monoclinic HfO₂, niobium atom occupying a hafnium lattice site paired with hydrogen in an interstitial position, total spin moment of 0 μB in the +2 charge state and 1 μB in the +1 charge state, with a metastable structure in the +1 charge state; DFT (r2SCAN) (remark: the pair isn't bound at some charges; the host also self-traps holes; such values missed their lab check); luminescence band width at 0 K for capture of a hole by the defect with charge +1 0.54 eV
diamond cubic Si (Fd3̄m, No. 227), substitutional bismuth paired with substitutional tellurium, μ_tot(q = +1) = 0 μB, μ_tot(q = 0) = 1 μB; hybrid DFT (HSE06) (remark: it has rearranged away from the named sites; depends on the cell's size; such values missed their lab check); luminescence band width at 0 K for capture of a hole by the defect with charge 0 0.07 eV
zinc-blende GaP (F4̄3m, No. 216), niobium atom occupying a gallium lattice site, μ_tot(q = 0) = 2 μB, μ_tot(q = -1) = 1 μB; DFT (r2SCAN) (remark: the spin is unsure; such values missed their lab check); luminescence band width at 0 K for capture of a hole by the defect with charge -1 0.11 eV
MgO (Fm-3m), Cr on Mg's site, net spin 2 μB at charge +2 and 3 μB at charge +1; HISS (remark: such values missed their lab check); spectral width of the emission at T = 0 K (e⁻ capture, initial q = +2) 0.78 eV
4H-SiC (P6₃mc, No. 186), fluorine atom occupying a carbon lattice site paired with a vacancy on the carbon sublattice, C_k–C_k site pair, M(q = +3) = 0 μ_B, M(q = +2) = 1 μ_B, with the q = +3 state metastable; DFT (r2SCAN) (remark: such values missed their lab check); spectral width of the emission at T = 0 K (e⁻ capture, initial q = +3) 0.40 eV
wurtzite AlN, zinc atom occupying an aluminum lattice site paired with a vacancy on the nitrogen sublattice, μ_tot(q = 0) = 0 μB, μ_tot(q = -1) = 1 μB; hybrid DFT (HSE06) (remark: such values missed their lab check); luminescence band width at 0 K for capture of a hole by the defect with charge -1 0.53 eV
ordered Hf₀.₅Zr₀.₅O₂ (Pc, No. 7), carbon atom occupying an oxygen lattice site paired with hydrogen in an interstitial position, O site, CN = 2 Hf + 2 Zr, ⟨d⟩ = 2.19 Å, M = 1 μB (q = 0) and 0 μB (q = -1), metastable geometry for q = 0; hybrid DFT (HSE06) (remark: one charge is never the lowest (negative U); the host also self-traps holes; such values missed their lab check); luminescence band width at 0 K for capture of a hole by the defect with charge -1 0.49 eV
bixbyite In₂O₃ (Ia3̄, No. 206), tin atom occupying an indium lattice site paired with a vacancy on the oxygen sublattice, In site in a shell of 6 O, mean radius 2.19 Å, charge states +2 and +1 with net moments of 1 μB and 0 μB respectively; hybrid DFT (HSE06) (remark: one charge is never the lowest (negative U); the pair isn't bound at some charges; the host also self-traps holes; such values missed their lab check); luminescence band width at 0 K for capture of a hole by the defect with charge +1 0.42 eV
hexagonal GaN, fluorine atom occupying a nitrogen lattice site paired with a germanium atom occupying a gallium lattice site, μ_tot(q = +2) = 1 μB, μ_tot(q = +1) = 0 μB; hybrid DFT (HSE06) (remark: one charge is never the lowest (negative U); the pair isn't bound at some charges; such values missed their lab check); spectral width of the emission at T = 0 K (e⁻ capture, initial q = +2) 0.45 eV
ZnGaInO₄ (P2/m, No. 10), lithium atom occupying a zinc lattice site paired with a nitrogen atom occupying an oxygen lattice site, ordered cation arrangement, at the O site with 2 Ga and 2 Zn nearest neighbours, mean distance 2.03 Å, net magnetization 0 μB in charge state 0 and 1 μB in charge state -1, metastable structure in charge state 0; hybrid DFT (HSE06) (remark: one charge is never the lowest (negative U); a lower electronic state was found; such values missed their lab check); spectral width of the emission at T = 0 K (e⁻ capture, initial q = 0) 0.46 eV
α-Al₂O₃, carbon atom occupying an oxygen lattice site, total spin moment of 1 μB in the -1 charge state and 0 μB in the -2 charge state, with a metastable structure in the -1 charge state; hybrid DFT (HSE06) (remark: such values missed their lab check); spectral width of the emission at T = 0 K (e⁻ capture, initial q = -1) 0.76 eV; luminescence band width at 0 K for capture of a hole by the defect with charge -2 0.74 eV
β-Si₃N₄ (P6₃/m, No. 176), phosphorus atom occupying a silicon lattice site paired with a phosphorus atom occupying a silicon lattice site, μ_tot(q = -1) = 1 μB, μ_tot(q = -2) = 0 μB; DFT (r2SCAN) (remark: it has rearranged away from the named sites; one charge is never the lowest (negative U); such values missed their lab check); luminescence band width at 0 K for capture of a hole by the defect with charge -2 0.63 eV
rutile SnO₂, silicon atom occupying a tin lattice site, μ_tot(q = +1) = 1 μB, μ_tot(q = 0) = 0 μB; DD-r²SCAN (remark: such values missed their lab check); spectral width of the emission at T = 0 K (e⁻ capture, initial q = +1) 0.52 eV
rutile TiO₂ (P4₂/mnm, No. 136), technetium atom occupying a titanium lattice site, μ_tot(q = -1) = 2 μB, μ_tot(q = -2) = 3 μB; hybrid DFT (HSE06) (remark: depends on the cell's size; the host also self-traps holes; such values missed their lab check); luminescence band width at 0 K for capture of a hole by the defect with charge -2 0.49 eV
cubic diamond (C), substitutional gold, μ_tot(q = -1) = 2 μB, μ_tot(q = -2) = 1 μB; DFT (r2SCAN) (remark: such values missed their lab check); luminescence band width at 0 K for capture of a hole by the defect with charge -2 0.15 eV
α-quartz SiO₂ (P3₂21, No. 154), carbon atom occupying a silicon lattice site paired with a vacancy on the oxygen sublattice, total spin moment of 0 μB in the 0 charge state and 1 μB in the -1 charge state, with a metastable structure in the 0 charge state; HISS (remark: it has rearranged away from the named sites; such values missed their lab check); spectral width of the emission at T = 0 K (e⁻ capture, initial q = 0) 0.70 eV; luminescence band width at 0 K for capture of a hole by the defect with charge -1 0.70 eV
hexagonal La₂O₃ (P3̄m1, No. 164), carbon atom occupying a lanthanum lattice site, μ_tot(q = +1) = 0 μB, μ_tot(q = 0) = 1 μB; DD-r²SCAN (remark: one charge is never the lowest (negative U); the host also self-traps holes; such values missed their lab check); luminescence band width at 0 K for capture of a hole by the defect with charge 0 0.47 eV
sinoite (Si₂N₂O), titanium atom occupying a silicon lattice site, μ_tot(q = -1) = 1 μB, μ_tot(q = -2) = 2 μB; HISS (remark: one charge is never the lowest (negative U); such values missed their lab check); luminescence band width at 0 K for capture of a hole by the defect with charge -2 0.61 eV
ZrSiO₄ (I4₁/amd, No. 141), nitrogen atom occupying an oxygen lattice site, μ_tot(q = 0) = 1 μB, μ_tot(q = -1) = 0 μB; DFT (r2SCAN) (remark: such values missed their lab check); spectral width of the emission at T = 0 K (e⁻ capture, initial q = 0) 0.59 eV
monoclinic ZrO₂ (P2₁/c, No. 14), strontium atom occupying a zirconium lattice site, μ_tot(q = -1) = 1 μB, μ_tot(q = -2) = 0 μB; HISS (remark: one charge is never the lowest (negative U); such values missed their lab check); spectral width of the emission at T = 0 K (e⁻ capture, initial q = -1) 0.70 eV
zinc-blende SiGe (F-43m), vacancy of Si next to interstitial H, an ordered alloy, net spin 1 μB at charge 0 and 2 μB at charge -1; DFT (r2SCAN) (remark: the spin is unsure; such values missed their lab check); spectral width of the emission at T = 0 K (e⁻ capture, initial q = 0) 0.07 eV; luminescence band width at 0 K for capture of a hole by the defect with charge -1 0.03 eV
cubic Y2O3 (Ia-3), Bi on Y's site, on the Y site with 6 O neighbours at a mean 2.28 Å, net spin 0 μB at charge -2 and 1 μB at charge -3, in a metastable form at charge -3; DFT (r2SCAN) (remark: one charge is never the lowest (negative U); one charge would lose its carrier to a band; the host also self-traps holes; such values missed their lab check); luminescence band width at 0 K for capture of a hole by the defect with charge -3 0.48 eV
zinc-blende GaAs (F-43m), C on As's site next to a vacancy of Ga, net spin 2 μB at charge -2 and 1 μB at charge -3; DFT (r2SCAN) (remark: the pair isn't bound at some charges; such values missed their lab check); spectral width of the emission at T = 0 K (e⁻ capture, initial q = -2) 0.11 eV; luminescence band width at 0 K for capture of a hole by the defect with charge -3 0.08 eV
tetragonal SrTiO3 (I4/mcm), Tc on Ti's site, net spin 1 μB at charge +2 and 2 μB at charge +1; HISS (remark: depends on the cell's size; may include a distortion of the host itself; such values missed their lab check); spectral width of the emission at T = 0 K (e⁻ capture, initial q = +2) 0.59 eV